Calculations on hexagonal Hf$_{2}$CAs in P6$_{3}$/mmc, No. 194 (-2% biaxial strain in the (0001) plane) with r2SCAN yield a strain along the (0001) plane normal of 1.502 %.